Simulation summary

Calculations on a (10-10)-oriented hexagonal RhAl2 surface (P-62m, No. 189) (12.3 Å slab) with r²SCAN yield a γ_surf of 1.86 J/m^2.

Calculations on the (100) surface of Cs2MoOBr5 (I4mm) (11.2 Å film) with HSE06 yield a γ_surf of 0.08 J/m^2.

With r²SCAN, we obtain for the (110) surface of TiRu2Pt2Al3 (P4mm) (10.9 Å film) a γ_surf of 1.83 J/m^2.

Calculations on a (010)-oriented monoclinic ordered Ga0.8Al0.2P0.8Sb0.2 surface (Cm, No. 8) (7.9 Å slab) with SevenNet-l3i5 (machine-learned potential) yield a γ_surf of 0.64 J/m^2.

With HSE06, we obtain for a (110)-oriented tetragonal TiNbCN surface (I4_1md, No. 109) (6.1 Å slab) (remark: doubtful: it includes the strain energy of another functional's geometry) a γ_surf of 3.21 J/m^2.

Calculations on a (110)-oriented tetragonal BaYAg2 surface (P4/mmm, No. 123) (8.0 Å slab) with PET-OMAD-S (machine-learned potential) yield a γ_surf of 0.57 J/m^2.

With r²SCAN, we obtain for a (100)-oriented tetragonal PtNi4Cu4 surface (I4/mmm, No. 139) (11.4 Å slab) (remark: doubtful: a missing or small moment may come from starting with too little spin, or none) a γ_surf of 2.31 J/m^2.

Calculations on a (11-20)-oriented rhombohedral ordered MgS0.5Te0.5 surface (R3m, No. 160) (8.5 Å slab) with PBEsol+SOC (remark: doubtful: it includes the strain energy of another functional's geometry) yield a γ_surf of 0.36 J/m^2.